formula, symmetry, case, theory, remark, result, measured
SnGe2Si5, Pm, "Ga substituting for Ge (next to 3 Si and 1 Sn), 1 in 8", GAM, doubtful: it includes the strain energy of another functional's geometry, substitution energy 0.55 eV, -
rhombohedral AuRb2Cl, R-3m, -, mBEEF, -, reciprocal of the direction-averaged inverse hole effective mass 3.012 mₑ, -
Hf4SnSe9Te, Cm, "sheet, 2 layers", r2SCAN+D3(BJ), -, cleavage energy E_cl 0.34 J/m2, -
Sn3Ba, -, "slab model of the (0001) surface, about 8 Å thick, with Ga for the outermost Sn", LDA, doubtful, electron work function 2.39 eV, -
tetragonal CrHf2Si2, P4/mbm, "O_i×, 30-atom cell", r2SCAN, -, density of states within about 0.4 eV of the Fermi energy 0.471 states/eV per atom; spin polarization near the Fermi level 5.86 %; net spin magnetic moment per cell 8.145 μ_B; maximum spin magnetic moment on a single atom 2.427 μ_B, -
orthorhombic Cu2Y2O2SeS, Imma, -, MACE-MPA-0+D3(BJ) (machine-learned potential), -, V/N 15.4 A^3/atom, -
ordered chalcopyrite zinc tin phosphide, -, "Se_Sn, 1 in 10", GW (G0W0 from r2SCAN), -, calculated largest E_g near the Fermi energy 1.078 eV; calculated energy gap between occupied and unoccupied states 1.078 eV, undoped ZnSnP2 (I-42d): band gap = 1.45 eV (298 K)
rhombohedral CrSiTe3 (chromium silicon telluride), R-3, "Ge_Si, 1 in 6", r2SCAN+D3(BJ), -, a-axis lattice constant 6.806 Å; unit cell dimension c 20.75 Å; avg. dopant–NN distance (4 neighbors) 2.520 Å; atomic volume change ΔΩ/Ω_0 0.241 %, -
tetragonal BiAgF4, I41md, "Sn_Bi, 1 in 4", r2SCAN, -, calculated energy gap between occupied and unoccupied states 0.078 eV, -
delafossite CuLaO2, -, "Pd_Cu, 1 in 8", PBEsol, -, substitution energy 1.54 eV, -
tetragonal Mg3CaSr2, P4/mmm, -, r2SCAN+rVV10, -, V/N 34.7 A^3/atom, -
M-type gadolinium tantalate (010) surface, C2/c, 16.5 Å film, r2SCAN, -, maximum spin magnetic moment on a single atom 6.930 μ_B, -
Hg2ZnO3, Cmc21, "(100) surface, 15.8 Å film", r2SCAN, -, average nearest-neighbor distance 2.020 Å; separation of the film's two opposite outermost atomic planes 13.79 Å; minimum nearest-neighbour distance 1.908 Å, -
orthorhombic Sn2In6Ag2AuCu5, Fmm2, -, r2SCAN, -, calculated bandgap 0.00 eV, -
HgZn2S2Te, P3m1, "Se substituting for Te (next to 4 Zn), 1 in 8", r2SCAN, -, a-axis lattice constant 4.061 Å; unit cell dimension c 20.33 Å; avg. dopant–NN distance (4 neighbors) 2.460 Å; atomic volume change ΔΩ/Ω_0 -1.070 %, -
tetragonal Al3Ni3PtCo (110) surface, P4mm, 4.0 Å film, PBEsol, -, electron work function 4.88 eV, -
tetragonal Ga3RhCa, I4mm, -, PBEsol, -, bulk modulus 78 GPa, -
trigonal Sn2TaS2Se4, P3m1, "N_S (next to 3 Ta), 1 in 8", rev-vdW-DF2, -, substitution energy 0.60 eV, -
cubic Pt3Rh (111) surface, Pm-3m, 4.5 Å film, r2SCAN, -, average nearest-neighbor distance 2.698 Å; separation of the film's two opposite outermost atomic planes 2.358 Å; minimum nearest-neighbour distance 2.698 Å, -
monoclinic Y6Te3Se2, C2/m, "V_Y× (next to 3 Se and 3 Te), 33-atom cell", r2SCAN, -, mean radial displacement of the defect's first coordination shell (positive outward) -0.018 Å; maximum atomic displacement in the host lattice 0.077 Å, -
hexagonal InTi4MgN2, P-6m2, "P_N, 1 in 8", r2SCAN+SOC, -, density of states within about 0.4 eV of the Fermi energy 0.542 states/eV per atom, -
hexagonal lithium manganese borate, -, "Pb_Li, 1 in 6", WC, not the ground state, net spin magnetic moment per cell 29 μ_B; maximum spin magnetic moment on a single atom 4.489 μ_B, -
orthorhombic GaInAs2, Cmmm, -, rVV10, -, calculated bandgap 0.00 eV, "Ga0.5In0.5As (alloy, F-43m): band gap = 0.75 eV"
trigonal MoWSTe3, P3m1, "V_W× (next to 3 S and 3 Te), 48-atom cell, from the pure elements", MS0, doubtful: it includes the strain energy of another functional's geometry, defect formation energy 3.09 eV, -
BaAl2S4, P4/nbm, -, AM05, -, V/N 25.3 A^3/atom, -
orthorhombic HgAgNb3, Fmm2, -, optB88-vdW, -, calculated bandgap 0.00 eV, -
orthorhombic AgC4N3 (silver tricyanomethanide), Ima2, "Hf_Ag, 1 in 4", r2SCANh, -, calculated largest E_g near the Fermi energy 1.850 eV; calculated energy gap between occupied and unoccupied states 0.777 eV; net spin magnetic moment per cell 1 μ_B; maximum spin magnetic moment on a single atom 0.319 μ_B, -
tetragonal NiCaO3 (100) surface, I4/mcm, 7.6 Å film, r2SCAN, -, electron work function 5.97 eV, -
L12 Rh3Ta, Pm-3m, "Zr_Ta, 1 in 8", PBEsol, -, density of states within about 0.4 eV of the Fermi energy 0.637 states/eV per atom, -
BaPdNiGa, R3m, "(11-20) surface, 6.4 Å film", HSE06, -, density of states within about 0.2 eV of the Fermi energy 0.398 states/eV per atom, -
MnFe2Co3, Cmmm, -, r2SCAN, -, E_form -0.09 eV atom⁻¹, -
hexagonal NbTa2ZrN4 (11-20) surface, P-6m2, 7.5 Å film, HSE06, -, calculated bandgap 0.00 eV, -